DFT results

a free-standing (101) film of 8 cation layers cut from polar orthorhombic (Pca21) HfO2, polar axis c, with 3 × (O replaced by NH) on each face per 36 Å² cell by r2SCAN+rVV10 (remark: not checked against measurements; it may have no barrier to the lower form; only metastable) -> ECN of cation layer 7 from the P+ surface 6.3, ECN of cation layer 8 from the P+ surface 5.1
elementary step *Zn(C₂H₅) + *RuOF₄ → *Zn(C₂H₅)F + *RuOF₃ on the Ru(0001) surface by harmonic transition-state theory on r2SCAN+rVV10//rev-vdW-DF2 (remark: the same calculation in rev-vdW-DF2 missed its lab check on barriers; a lower minimum lies just before the saddle) -> log10 k_fwd (s⁻¹ per site, unit coverages) at 200 °C 11.8, log10 k_fwd (s⁻¹ per site, unit coverages) at 300 °C 12.1, log10 k_fwd (s⁻¹ per site, unit coverages) at 400 °C 12.3
bixbyite In₂O₃ (space group No. 206), Si_In, charge +1, S6 symmetry, local vibrational mode: the 2nd highest of 3 found about its light atoms, in a phonon gap by r²SCAN (remark: its lab check passed, but had no case like this; further local modes may be missing; may lie within the host's longitudinal optical band) -> ²⁸Si→³⁰Si isotope shift of the harmonic frequency for the defect's Si atom -1.0 cm⁻¹
ZrHfO₄ (space group No. 7), Coᵢ diffusion, an ordered alloy, path: the lowest for long-range travel along one line, charge 0 by HSE06 (remark: not checked against measurements) -> activation barrier for hopping 1.74 eV
the reaction Rh(CH3)(CO)2* + H* → Rh(CO)2* + CH4* on Rh(211) by harmonic transition-state theory on r2SCAN+rVV10//rev-vdW-DF2 (remark: the same calculation in rev-vdW-DF2 missed its lab check on barriers; the slab's lower magnetic state isn't used) -> log10 k_fwd (s⁻¹ per site, unit coverages) at 200 °C 3.7, log10 k_fwd (s⁻¹ per site, unit coverages) at 300 °C 5.4, log10 k_fwd (s⁻¹ per site, unit coverages) at 400 °C 6.6, log10 of the reverse reaction rate per site in s⁻¹ at unit coverages and 300 °C 5.5
aluminum-doped HfO₂ in the polar Pca2_1 phase, Al on 6.25% of cation sites with compensating V_O on 1.56% of O sites, on a (001) polar-phase template at +1% epitaxial strain, in its own energetically favored orientation, one Hf₃₀Al₂O₆₃ quasirandom configuration by r2SCAN+rVV10 -> cell volume normalized per cation site 33.13 Å^3, mean biaxial stress (tension positive) 2.3 GPa
MgO (space group No. 225), primary O recoil, PKA bonded to 6 Mg, 184-atom supercell, T = 0 K, recoil about 3° off [100] and 3° from the direction to a bonded neighbor, impact parameter 0.1 Å with the Mg atom 2.1 Å ahead, single trajectory at a PKA energy of 106 eV by r²SCAN (remark: not checked against measurements) -> max. PE over trajectory frames (perfect lattice taken as zero) 66.25 eV
SiH3 adsorbed on Mo(110) precovered with 10.7 O per nm², 1.12 nm² cell by rev-vdW-DF2 (remark: this method missed its lab check on clean surfaces; the layer rearranges into a higher form than its reference, and a lower one may exist; an adsorbed state may be short-lived; the layer has a lower arrangement that the search missed) -> ΔE_f [SiH₄(g)/H₂(g) reference] -1.26 eV, E_ads − E_ads(clean surface), positive if weaker 0.85 eV
clean α-Al₂O₃(0001) slab, C atom (bonded to H and 2 C; one of 4 alike) of intact adsorbed benzotriazole, 0.73 nm⁻² coverage by r2SCAN ΔSCF on r2SCAN+rVV10 geometries (remark: not checked against measurements; less sure, as electrons probably drifted into a level that the hole pulls down) -> core-level C 1s binding-energy shift (relative to C bonded to H and 2 C in gaseous benzotriazole, 1.38 and 1.41 Å from its heavy neighbours) -0.41 eV, final-state (screening) part of the C 1s shift (relative to C bonded to H and 2 C in gaseous benzotriazole, 1.38 and 1.41 Å from its heavy neighbours) -0.73 eV
glassy phosphosilicate network of composition Si₃₂P₄O₇₄ with 0.125 P atoms per Si, reaction Si-O + H2O → Si-OH + H-O of one molecule with one Si-O bond, single 1.63 Å bond picked for low TS energy, attacked Si 4-fold coordinated by O, leaving O 2-fold coordinated by Si, bond angle at that O 126° by PBE0-D3(BJ) on r2SCAN+rVV10 geometries (remark: not checked against measurements; the glass is a bond-switching model) -> energy of the unreacted molecule adjacent to the bond vs. the isolated molecule and guest-free glass -0.34 eV
Al at the coincidence interface of Ir(111) with β-Si3N4(0001), one solute atom per 1.60 nm², matched at 25:3 surface cells, rotated by 30°, Si3N4 strained by 3.2% and 3.2% by PBEsol (remark: the same calculation in r2SCAN missed its lab check; an idealized interface, with no sites tried inside the Si3N4) -> Rice-Wang strengthening energy per solute atom (positive = strengthening, negative = embrittling), solute remaining on the Ir surface 0.18 eV
aqueous conversion of [Si(C2H4NO2)(OH)5]²⁻ (octahedral, singlet, ligand bound by 1 amine N) to [SiO2(C2H4NO2)(OH)]²⁻ (tetrahedral, singlet, ligand bound by 1 amine N), balanced by liquid water; ligand, in any protonation state: glycinate by r2SCAN-D4/SMD//B3LYP-D4 with no outer waters (remark: not checked against measurements) -> standard Gibbs energy change (ΔG°, 25 °C) 10.2 kJ mol⁻¹
Cu₂O (space group No. 224), H_O by HSE06 (remark: spin-orbit coupling matters here, and is left out; a charge may not be stable; this method missed its lab check) -> (+1/0) CTL above the VBM 1.31 eV, (+1/0) CTL below the CBM 0.72 eV, (0/-1) CTL above the VBM 1.49 eV, (0/-1) CTL below the CBM 0.54 eV
β-Si₃N₄ (space group No. 176), Ge_Si-C_N complex, charge -1, on the N site with 3 Si at 1.73 to 1.74 Å, atom: Si with 1 C at 1.73 Å and 3 N at 1.75 to 1.76 Å, 1.7 Å from the defect by PBEsol ΔSCF on r2SCAN geometries (remark: such values missed their lab check; the frozen core may make Si's shifts 10 to 20% too large) -> Si 2p core-level binding energy shift from the defect-free crystal -1.46 eV
bare Ru(0001) against SiOCH (modelled by methylated amorphous SiO₂ with 2.8 Si-CH₃ and 1.4 OH per nm²), initial uptake of RuO4 after the inhibitor butanal (100 Pa; a full layer wherever it stays), gas-phase precursor at a pressure of 10 Pa by transition-state theory on optB88-vdW//r2SCAN+rVV10 (no better than guessing on published processes) (remark: r2SCAN+rVV10 missed its lab check on sticking probabilities; first steps on ideal surfaces, not a film's selectivity; one patch of a glass that a learned potential made; the slab may have a lower form; this approach missed its lab check on selectivity; uptake on SiOCH may be too low) -> decadic logarithm of the uptake rate ratio r(Ru(0001))/r(SiOCH) at 150 °C 12.0, decadic logarithm of the uptake rate ratio r(Ru(0001))/r(SiOCH) at 250 °C 10.3, decadic logarithm of the uptake rate ratio r(Ru(0001))/r(SiOCH) at 350 °C 8.7
Hf₀.₅Zr₀.₅O₂ (polar orthorhombic, No. 29) doped with Nb on 6.25% of cation sites and N on 3.12% of anion sites, zero stress, single Hf₁₅Zr₁₅Nb₂O₆₂N₂ SQS cell, homogeneous polarization switching with polar and spacer layers interchanged by LDA (remark: not checked against measurements) -> energy offset of the reversed-polarization state from the starting state, without dopant migration 4.8 meV per formula unit, spontaneous polarization P_s (half the switched charge along c) 57.9 μC/cm²
InGaZnO₄ (amorphous, low density, 5.53 g/cm³), H atom (neighbours Zn at 1.67 Å (which has 5 O), Ga at 1.80 Å (4 O), Zn at 2.19 Å (4 O); nearest O at 2.35 and 2.50 Å) at interstitial H (charge -1; as H on metal; nearest metals Zn at 1.7 Å, Ga at 1.8 Å, Zn at 2.2 Å, Ga at 2.9 Å and Ga at 3.1 Å) by HSE06 on r2SCAN geometries (remark: such values missed their lab check, which had only other elements; a learned potential made the glass; usually not the lowest form at this charge) -> ²H C_Q 0.077 MHz, EFG asymmetry parameter η 0.19
H₂O(a) + F(a) → HF(a) + OH(a) on tetragonal WSi₂(112) (Si-terminated) by rev-vdW-DF2 (remark: not checked against measurements) -> reaction energy with each species adsorbed separately 0.56 eV
Ta2P (space group Pnnm) by optB88-vdW//rev-vdW-DF2 (remark: not checked against measurements) -> formation energy per atom (from solid Ta and black phosphorus) -0.7 eV atom⁻¹
Si (space group No. 227), full screw dislocation, Burgers vector 1/2⟨110⟩, line along ⟨110⟩, core structure: glide set, reconstructed with a double period, dipole array with cores 19 Å apart by r²SCAN (remark: not checked against measurements) -> minimum bond angle in the dislocation core 92 deg, θ_max at the core 126 deg, min. ΔV_Voronoi/V_bulk at the core -3.7 %, maximum change in atomic Voronoi volume relative to bulk at the dislocation core 5.0 %
α-cristobalite SiO₂(101) with a single-silanol density of 4.9 nm⁻², band of the rock of CH3 bonded to N (mixed with the antisymmetric deformation of CH3 bonded to N; the 2nd highest in wavenumber of 5 such; one mode per cell) at the reacting site after the step O-H* + SiMe2(NMe2)2 → O-SiMe(NMe2)2* + CH4, in-plane cell area of 1.6 nm² by r2SCAN+rVV10 (remark: the product may have lower forms) -> fraction of the band's vibrational character from the assigned motion 56 %
α-GaN, Hg_Ga, total spin moment of 2 μB in the +1 charge state and 1 μB in the 0 charge state by HISS -> configuration coordinate displacement ΔQ for the +1/0 transition 3.33 amu^½ Å, maximum ionic displacement between the +1 and 0 charge states 0.21 Å
2H-MoS2 (space group P63/mmc), interstitial Cl by HSE06 -> d_min(Cl–S), q = +1 1.91 Å, d_min(Cl–S), q = -1 2.62 Å
unsupported 6-cation-layer (100) slab cleaved from ferroelectric o-ZrO₂ (Pca21), c-axis polarization, NH-for-O substitution on both sides of the slab (1 per side, cell area 26 Å²) by PBEsol on r2SCAN+rVV10 geometries (remark: not checked against measurements; sensitive to the arrangement of H) -> absolute value of the vacuum-level discontinuity across the film 0.00 eV
4H-SiC (space group P63mc), N on C's site next to P on Si's site, in its lowest form at each charge by HSE06 (remark: not checked against measurements) -> ΔE^f (q = 0, hydrostatic, ΔV/V_0 = -1.5%) 6 meV, ΔE^f (q = 0, hydrostatic, ΔV/V_0 = +1.5%) -10 meV, change in defect formation energy at -2% biaxial strain in the (001) plane for charge state 0 72 meV, change in defect formation energy at +2% biaxial strain in the (001) plane for charge state 0 -150 meV, strain-induced shift in formation energy for the lowest-energy defect orientation, uniaxial stress along [100], -1% strain, q = 0 -55 meV, strain-induced shift in formation energy for the lowest-energy defect orientation, uniaxial stress along [100], +1% strain, q = 0 -65 meV
amorphous In-Ga-Zn-O (In:Ga:Zn = 2:1:2), O atom (bonded to 2 In, 1 Ga and 1 Zn; 2.35 Å from the defect) at interstitial H (charge -1; as a hydroxyl; nearest metals Zn at 2.5 Å, In at 2.7 Å, Ga at 2.7 Å, Ga at 2.9 Å and Ga at 3.0 Å) by r²SCAN (remark: not checked against measurements; a learned potential made the glass; it may ionize in a larger cell; metals trap two of the electrons, and in HSE06 such forms are almost never as stable as charge +1; includes a lasting rearrangement of the glass; without the cell's charged background, about 0.2 eV higher per unit of positive charge; with the core hole its sign may differ) -> initial-state O 1s core-level binding energy shift relative to the O average in the defect-free film 0.12 eV, initial-state oxygen 1s core-electron binding energy minus that of the same atom without the defect -0.12 eV
InGaZnO₄:Sn (R3m, 25% substitution on the In site, [Sn] = 3.1×10²¹ cm⁻³), layered Ga/Zn ordering, periodically repeated neutral impurities, r2SCAN lattice of the pure host crystal, spin-orbit coupling not included by LAK on r2SCAN geometries (remark: not checked against measurements) -> free-electron count per dopant 1
one Mo atom on suspended graphene with a C mono-vacancy under 4% tensile biaxial strain by rev-vdW-DF2 on r2SCAN+rVV10 geometries (remark: the same calculation in r2SCAN+rVV10 missed its lab check) -> E_b at the lowest-energy site, relative to the free atom (positive = bound) 8.63 eV, energy of the transition state for crossing the sheet, with the free atom as zero -5.83 eV, ΔE at the most stable site, relative to an adatom on the defect-free sheet -8.07 eV, saddle-point energy for permeation through the sheet, relative to an adatom on the pristine sheet -5.28 eV
wurtzite GaN with Mg on 4.17% of the cation sites and Ti on 4.17% of the cation sites, stress-free, one quasi-random Ga44Mg2Ti2N48 cell, lowest unconstrained path found for polarization reversal in 48 formula units by HSE06 on r2SCAN+rVV10 geometries (remark: not checked against measurements) -> polarization reversal barrier 103.4 meV per formula unit
reaction [WO(OH)₃(H₂O)₂] + HF ⇌ [WOF(OH)₂(H₂O)₂] + H₂O in aqueous solution by ωB97M-V/C-PCM//B3LYP-D4 with no outer waters (remark: not checked against measurements, and ωB97M-V/SMD's mean absolute error on binding constants is 8.1 log units) -> log K at 25 °C 7.6
bare TiN(100), reaction [CHO2]* + Ru(EtCp)2 → EtCp* + [CHO2]Ru(EtCp)* (Ru(EtCp)2 = bis(ethylcyclopentadienyl)ruthenium) at a full inhibitor layer of HCOOH (bound by HCOOH → CHO2* + ½ H2; 5.6 per nm²), 1.78 nm² cell, gas at 10 Pa by transition-state theory on rev-vdW-DF2//r2SCAN+rVV10 (remark: not checked against measurements; from a constrained structure, not a true saddle; with estimated vibrations) -> Arrhenius activation energy of the reaction from the adsorbed state at 250 °C 3.81 eV, log k (base 10, k in s⁻¹) for the surface reaction from the adsorbed state at 250 °C -23.2, log10 of the probability of reaction per gas-surface collision at 250 °C -35.7
calcium-doped wurtzite ZnO (25% of cation sites), (0001) film, biaxial strain ε = -3%, one quasi-random cation arrangement in a Zn₃₆Ca₁₂O₄₈ cell by LDA (remark: not checked against measurements) -> stiffened longitudinal acoustic velocity along c 6.50 km/s